Computed values

Ru(0001) with 1 ML of H in fcc sites, Cl atom (bonded to P; one of 3 alike) of intact adsorbed PCl3, surface coverage 0.99 nm⁻² by r2SCAN+rVV10 → Cl–P bond length 2.04 Å, Δz above the uppermost heavy atom of the adsorbate-free surface 3.6 Å